r2SCAN+rVV10 predicts that ScSiTe (P-6m2) has a magnetic moment of 0.00 μB per atom.

DFT-HSE06 gives Cs2H6InY (Fm-3m) a magnetic moment of 0.00 μB per atom.